Calculated properties

We ran MACE-MPA-0 (machine-learned potential) on Cr1 Ni6 Sb1 (space group P4/mmm) and found that its bulk modulus B_0 is 180 GPa.

We ran LDA on In1 Mg1 Rh1 Zr1 (space group F-43m) and found that its second-order elastic constant C44 is 93.92 GPa, its Poisson's ratio (Hill) is 0.329, its isotropic aggregate V_P is 5.128 km/s, its v_t (polycrystal) is 2.591 km/s and its Debye temperature from elastic wave velocities is 334.8 K.

As measured, GeO2 (amorphous) has a shear modulus of 18 GPa and a Young's modulus of 43.1 GPa. We ran PBEsol on pyrite-type germanium dioxide and found that its G_VRH is 153.9 GPa, its Hill Young's modulus E_H is 384.9 GPa, its second-order elastic constant C11 is 459.1 GPa, its second-order elastic constant C12 is 156.8 GPa and its second-order elastic constant C44 is 155.7 GPa.

We ran GW (G₀W₀@r²SCAN) on Cu4 O6 Sn1 Zr1 (space group Cm) and found that its computed smallest valence-to-conduction band gap at the same k-point is 0.815 eV.

We ran MACE-MPA-0 (machine-learned potential) on Ca1 Ir1 Pt1 Sc1 (space group Amm2) (remark: doubtful: it relaxed to a cell whose proportions differ from the given one's by over 8%) and found that its formation enthalpy is -0.7 eV/atom.

When Fe3 Si2 (space group R-3m) is calculated with r²SCAN, the density of states within about 0.2 eV of the Fermi energy is 0.555 states/eV per atom, the near-E_F spin polarization is -12.65 % and the largest on-site spin moment is 2.050 μ_B.

We ran r²SCAN on Li1 Rh1 Si2 (space group P2_1/m) (in the MgRhSi2 lattice) and found that its density of states within about 0.2 eV of the Fermi energy is 0.293 states/eV per atom.

We ran LDA on NaFeF3 (sodium iron trifluoride) (space group Cmcm) (+2% [010] uniaxial strain) and found that its magnetic moment is 0.8 μB per atom.